According to r2SCAN on r2SCAN+rVV10 geometries, the adsorbed product of the step MoCl5 → MoCl4* + Cl* on pristine Ti(0001) (surface concentration Γ = 0.84 nm⁻²) (remark: the product may have lower forms) has a work function with the adsorbate of 3.98 eV.